DFT results

At the LDA level, Sr4Te3 (R-3m) (remark: doubtful: it includes the strain energy of another functional's geometry) shows a heat of formation of -1.44 eV/atom.
According to GGA-PBEsol, NbPt$_2$Al$_3$ (P4/mmm) has a heat of formation of -0.74 eV/atom.
According to rSCAN, CaSn$_2$Te$_3$ (P$\bar{3}$m1) has a heat of formation of -0.77 eV/atom.
According to N12, LaIr3Ni2 (P6/mmm) has a heat of formation of -0.41 eV/atom.